First-principles data

Formula & Space group & Case & Method & Remark & Result \\
\hline
Al3Sc & Pm-3m & free-standing 0.46 nm diameter [100] nanowire, 4 atoms per repeat, as Al3Sc, 300 K, current along the wire & r2SCAN meta-GGA & not checked against measurements; magnetic here, unlike the bulk, perhaps spuriously & ballistic conductance G with a rigid -0.2 eV shift of the Fermi level 2.01 G₀; ballistic conductance G with a rigid -0.1 eV shift of the Fermi level 2.00 G₀; ballistic conductance G with a rigid +0.1 eV shift of the Fermi level 1.52 G₀; ballistic conductance G with a rigid +0.2 eV shift of the Fermi level 1.04 G₀ \\
copper (Cu) & #225 & freestanding nanowire (growth direction [100], diameter 0.61 nm), 9 atoms per unit cell, T = 300 K, transport along the wire axis & RPBE on rescaled r2SCAN geometries & not checked against measurements & G_ball 5.53 G₀; area-specific ballistic conductance G_bal/A 1.41 ×10¹⁵ S/m²; ballistic conductance per unit area relative to bulk 1.34; conductivity relative to bulk at the same constant relaxation time 1.12 \\